DFT results

Task: estimate the PBEsol on HSE06 geometries result for a complex of lanthanum on the hafnium site and aluminum on the hafnium site (La_Hf–Al_Hf) in ordered Hf₀.₅Zr₀.₅O₂ [Pc] (polar orthorhombic phase, Hf and Zr in alternate (001) planes, charge -1, spin 1/2, about C1 symmetry, nucleus: Zr with 7 O at 2.02 to 2.28 Å, 2.28 Å from the atom with the most spin) (remark: this charge is never the stable one).
Answer: quadrupole coupling eQVzz/h of ⁹¹Zr -33.1 MHz and net spin on the atom (in its Voronoi cell) -0.006 electrons

Q: What does HSE06 give for rhodium on the zirconium site (Rh_Zr) in monoclinic ZrO₂ [P2₁/c] (charge 0, spin 1/2, about C1 symmetry, nucleus: Zr with 7 O at 2.06 to 2.28 Å, 3.41 Å from the atom with the most spin) (remark: not checked against measurements)?
A: The quadrupole coupling eQVzz/h of ⁹¹Zr is -22.5 MHz and the field-gradient asymmetry η is 0.73.